Q: What does HISS give for ordered Mg0.5Zn0.5Se0.5S0.5 (P1, triclinic)?
A: The computed lowest direct bandgap is 3.433 eV.